{"formula": "wurtzite gallium(III) nitride", "sg": "P63mc", "case": "substitutional Sb impurity at the N site (Sb_N), charge +2, spin 1, about C1 symmetry, nucleus: Ga with 3 N at 1.91 Å and 1 Sb at 2.55 Å, 2.55 Å from the atom with the most spin", "xc": "DD-PBE0 on HSE06 geometries", "remark": "the ground state is unsure", "⁶⁹Ga quadrupolar coupling constant CQ [MHz]": 58.1, "atomic spin population (Voronoi partitioning) [electrons]": 0.071}
{"formula": "β-gallium(III) oxide", "case": "substitutional C impurity at the O site complexed with an O vacancy defect (C_O–Vac_O), charge +1, spin 1/2, on the O site with 3 Ga at a mean 1.91 Å and the O site with 4 Ga at a mean 2.01 Å, about Cs symmetry, nucleus: Ga with 4 O at 1.82 to 1.86 Å, 4.47 Å from the atom with the most spin, mean of 2 alike", "xc": "HSE06 hybrid DFT", "remark": "this charge is never the stable one", "⁶⁹Ga quadrupolar coupling constant CQ [MHz]": 16.4, "asymmetry of the EFG tensor": 0.68, "atomic spin population (Voronoi partitioning) [electrons]": 0.003, "s-orbital spin population in the atom's PAW sphere [electrons]": 0.001, "local p-channel spin population (PAW-sphere projection) [electrons]": 0.002}
{"formula": "IGZO", "sg": "P2/m", "case": "substitutional Co impurity at the Ga site (Co_Ga), Ga and Zn ordered in rows, charge 0, spin 2, about Cs symmetry, nucleus: Ga with 5 O at 1.88 to 2.10 Å, 3.08 Å from the atom with the most spin", "xc": "DD-PBE0 on HSE06 geometries", "⁶⁹Ga quadrupolar coupling constant CQ [MHz]": 6.12, "atomic spin population (Voronoi partitioning) [electrons]": -0.002}